r²SCAN+rVV10+SOC predicts that a (10-11)-oriented RhPt4 surface (R-3m) (slab thickness = 7.1 Å) has a DOS within ~0.2 eV of EF of 1.444 states/eV per atom.

hybrid DFT (HSE06) predicts that a (110)-oriented Ti2RuRh surface (Fm-3m) (slab thickness = 10.8 Å) has a DOS within ~0.2 eV of EF of 0.418 states/eV per atom.

DFT (r2SCAN) gives the (110) surface of Sc3ZnN (Cmcm) (6.3 Å film) a DOS within ~0.2 eV of EF of 0.834 states/eV per atom.

DFT (r2SCAN) gives a (101)-oriented Fe2PtPdNi2 surface (P4/mmm) (slab thickness = 10.2 Å) a specific surface energy of 2.02 J/m².

DFT (LDA) gives Zr4I4BrCl3 (P1) (remark: doubtful: it includes the strain energy of another functional's geometry) a formation enthalpy of -1.57 eV per atom.

DFT (r2SCAN) gives TaPt2 (Immm) an a-axis length of 2.827 Å, a lattice parameter b of 3.928 Å, a c of 8.532 Å, a density of 20.02 g/cm³, an average nearest-neighbor distance of 2.792 Å and a shortest interatomic contact of 2.791 Å.

DD-RSH-CAM predicts that neutral As on the Ni site in SrNi2As2O8 (R-3) (simulation box of 52 atoms) (remark: doubtful: the moment doesn't fit the electron count, so bands are partly filled on this k-mesh) has a calculated maximum bandgap in the neighbourhood of the Fermi energy of 4.578 eV, a calculated energy separation between the highest filled and lowest empty states of 0.000 eV, a net μ_spin per cell of 14 μ_B and a largest local spin magnetic moment μ_spin of 1.853 μ_B.

SCAN+rVV10 gives a (100)-oriented SrMg2PtSi surface (I4mm) (slab thickness = 8.8 Å) a DOS within ~0.2 eV of EF of 0.460 states/eV per atom.

DFT-PBEsol predicts that N at the O position in LaSnO (P4/nmm) (on 1 of 8 sublattice sites) (remark: doubtful) has a DOS within ~0.4 eV of EF of 0.313 states/eV per atom.

HISS gives a (100)-oriented Mg2HgZn2Te5 surface (Imm2) (slab thickness = 6.7 Å) a calculated lowest direct band-gap energy E_dir of 2.824 eV.

PET-OMat-S (machine-learned potential) gives a neutral Cd vacancy defect (site 4 of 5) in Cd5HgS4Se2 (P3m1) (36-atom cell, chemical potentials of the pure elements) a formation energy of 3.62 eV.

DFT (r2SCAN) predicts that V5IrGa2 (I4/mmm) has a density of 8.966 g/cm³, an average nearest-neighbor distance of 2.608 Å, an a-axis length of 4.446 Å, a c of 10.99 Å and a mean interatomic distance between vanadium and its 14 nearest neighbouring atoms of 2.783 Å.